DFT results

AlBO3 [No. 44] | DFT-r2SCAN | electronic dielectric constant: 2.34 | frequency of the softest optical mode at the Brillouin-zone center: -57 cm^-1 | wavenumber of the highest vibrational mode at the Brillouin zone center with TO–LO splitting: 1702 cm^-1
NaLi2Cl3 [Cmc21] | DFT-r2SCAN | electronic dielectric constant: 2.28 | frequency of the softest optical mode at the Brillouin-zone center: 64 cm^-1 | wavenumber of the highest vibrational mode at the Brillouin zone center with TO–LO splitting: 425 cm^-1 | average polar-mode frequency ⟨ω⟩: 189 cm^-1
Na3VO4 [No. 4] | DFT-r2SCAN | electronic dielectric constant: 2.70 | minimum optical vibrational frequency: 78 cm^-1 | wavenumber of the highest vibrational mode at the Brillouin zone center with TO–LO splitting: 938 cm^-1 | dielectric factor 1/ε∞ − 1/ε0 in the Fröhlich coupling: 0.224
La2GeF2 [No. 164] | DFT-r2SCAN | electronic dielectric constant: 9.82 | frequency of the softest optical mode at the Brillouin-zone center: 92 cm^-1 | wavenumber of the highest vibrational mode at the Brillouin zone center with TO–LO splitting: 358 cm^-1 | lowest polar transverse optical phonon frequency ωTO: 121 cm^-1 | birefringence Δn at zero frequency: 2.17
LaTeCl [P4/nmm] | DFT-r2SCAN | electronic dielectric constant: 7.43 | frequency of the softest optical mode at the Brillouin-zone center: 61 cm^-1 | wavenumber of the highest vibrational mode at the Brillouin zone center with TO–LO splitting: 241 cm^-1 | lowest polar transverse optical phonon frequency ωTO: 94 cm^-1 | birefringence Δn at zero frequency: 0.54
LaRhSe [No. 216] | DFT-r2SCAN | electronic dielectric constant: 14.02
ZrVO3(PO4) [No. 2] | DFT-r2SCAN | electronic dielectric constant: 3.10 | minimum optical vibrational frequency: 40 cm^-1 | wavenumber of the highest vibrational mode at the Brillouin zone center with TO–LO splitting: 1185 cm^-1 | greatest of the three principal refractive indices: 1.77 | largest principal value of Z*(Zr): 7.60 e
Rb2MoSe4 [No. 11] | DFT-r2SCAN | electronic dielectric constant: 4.83
defect chalcopyrite HgGa2S4 | DFT-r2SCAN | electronic dielectric constant: 6.13
SnO2 [No. 10] | DFT (LDA) | electronic dielectric constant: 4.27 | frequency of the softest optical mode at the Brillouin-zone center: 56 cm^-1 | wavenumber of the highest vibrational mode at the Brillouin zone center with TO–LO splitting: 753 cm^-1 | total hyperbolic bandwidth: 373 cm^-1 [measured: SnO2 (rutile, P42/mnm): electronic permittivity = 3.92 (low temperature)]
KZn2ScTe4 [No. 12] | DFT-r2SCAN | electronic dielectric constant: 6.80 | minimum optical vibrational frequency: 48 cm^-1 | wavenumber of the highest vibrational mode at the Brillouin zone center with TO–LO splitting: 250 cm^-1 | greatest of the three principal refractive indices: 2.81 | largest principal value of Z*(Sc): 5.08 e
2H-CuScO2 [No. 194] | DFT-r2SCAN | electronic dielectric constant: 5.50 | frequency of the softest optical mode at the Brillouin-zone center: 52 cm^-1 | wavenumber of the highest vibrational mode at the Brillouin zone center with TO–LO splitting: 747 cm^-1
ZnCN2 [No. 119] | DFT-HSE06 | electronic dielectric constant: 3.29 | frequency of the softest optical mode at the Brillouin-zone center: 188 cm^-1 | wavenumber of the highest vibrational mode at the Brillouin zone center with TO–LO splitting: 2301 cm^-1
KOCN [No. 160] | DFT-r2SCAN | electronic dielectric constant: 2.01 | frequency of the softest optical mode at the Brillouin-zone center: 120 cm^-1 | wavenumber of the highest vibrational mode at the Brillouin zone center with TO–LO splitting: 2302 cm^-1 | average polar-mode frequency ⟨ω⟩: 165 cm^-1
K2Lu2HfO6 [No. 12] | DFT-r2SCAN | electronic dielectric constant: 3.27
wurtzite MgS [No. 186] | DFT-r2SCAN | electronic dielectric constant: 3.76 | frequency of the softest optical mode at the Brillouin-zone center: 93 cm^-1 | wavenumber of the highest vibrational mode at the Brillouin zone center with TO–LO splitting: 436 cm^-1 [measured: MgS (rock-salt, Fm-3m): electronic permittivity = 5.11]
Mg9Se8I2 [R-3m] | DFT-r2SCAN | electronic dielectric constant: 5.39
Cu2ZnCl4 [No. 121] | DFT-r2SCAN | electronic dielectric constant: 3.73
Mg6SbPN2 [No. 44] | DFT-r2SCAN | electronic dielectric constant: 8.87 | frequency of the softest optical mode at the Brillouin-zone center: -34 cm^-1 | wavenumber of the highest vibrational mode at the Brillouin zone center with TO–LO splitting: 585 cm^-1
Na2AgBi [No. 63] | DFT-r2SCAN | electronic dielectric constant: 12.84
half-Heusler TiIrSb | DFT-r2SCAN | electronic dielectric constant: 16.21 | frequency of the softest optical mode at the Brillouin-zone center: 192 cm^-1 | wavenumber of the highest vibrational mode at the Brillouin zone center with TO–LO splitting: 264 cm^-1 | average polar-mode frequency ⟨ω⟩: 206 cm^-1
K2Zr(PO4)2 [No. 147] | DFT-r2SCAN | electronic dielectric constant: 2.55 | minimum optical vibrational frequency: 92 cm^-1 | wavenumber of the highest vibrational mode at the Brillouin zone center with TO–LO splitting: 1194 cm^-1 | greatest of the three principal refractive indices: 1.61 | largest principal value of Z*(Zr): 5.72 e
Li2PbGeO4 [No. 121] | DFT-r2SCAN | electronic dielectric constant: 4.35 | frequency of the softest optical mode at the Brillouin-zone center: 90 cm^-1 | wavenumber of the highest vibrational mode at the Brillouin zone center with TO–LO splitting: 770 cm^-1 | average polar-mode frequency ⟨ω⟩: 98 cm^-1
AgPbMgF5 [No. 15] | DFT-r2SCAN | electronic dielectric constant: 3.09 | frequency of the softest optical mode at the Brillouin-zone center: 29 cm^-1 | wavenumber of the highest vibrational mode at the Brillouin zone center with TO–LO splitting: 545 cm^-1 | dielectric factor 1/ε∞ − 1/ε0 in the Fröhlich coupling: 0.286
corundum-type Mg4Nb2O9 | DFT-r2SCAN | electronic dielectric constant: 3.80 | frequency of the softest optical mode at the Brillouin-zone center: 87 cm^-1 | wavenumber of the highest vibrational mode at the Brillouin zone center with TO–LO splitting: 809 cm^-1
NaAs [No. 19] | DFT-r2SCAN | electronic dielectric constant: 8.40 | frequency of the softest optical mode at the Brillouin-zone center: 32 cm^-1 | wavenumber of the highest vibrational mode at the Brillouin zone center with TO–LO splitting: 230 cm^-1
LaSBr [No. 129] | DFT-PBE | electronic dielectric constant: 5.60 | frequency of the softest optical mode at the Brillouin-zone center: -28 cm^-1 | wavenumber of the highest vibrational mode at the Brillouin zone center with TO–LO splitting: 293 cm^-1
Bi2S3 [No. 166] | DFT-r2SCAN | electronic dielectric constant: 11.76 [measured: Bi2S3 (orthorhombic, Pnma): electronic permittivity = 10.9]
Ca3Sc2Ti3O12 [No. 146] | DFT-r2SCAN | electronic dielectric constant: 4.53 | frequency of the softest optical mode at the Brillouin-zone center: 135 cm^-1 | wavenumber of the highest vibrational mode at the Brillouin zone center with TO–LO splitting: 752 cm^-1
KNaCa2(CO3)2F2 [No. 164] | DFT-HSE06 | electronic dielectric constant: 2.08 | frequency of the softest optical mode at the Brillouin-zone center: -59 cm^-1 | wavenumber of the highest vibrational mode at the Brillouin zone center with TO–LO splitting: 1611 cm^-1
CsYMo2O8 [No. 13] | DFT-HSE06 | electronic dielectric constant: 3.20 | frequency of the softest optical mode at the Brillouin-zone center: 28 cm^-1 | wavenumber of the highest vibrational mode at the Brillouin zone center with TO–LO splitting: 998 cm^-1
BiCdSe2I [C2/m] | DFT-r2SCAN | electronic dielectric constant: 9.46